At the HSE06 level, the (110) surface plane of Hg2MgS3 (Cmc21) (terminated by HgS over HgS, from the bulk band edges) shows a valence band maximum below the vacuum level of 5.87 eV.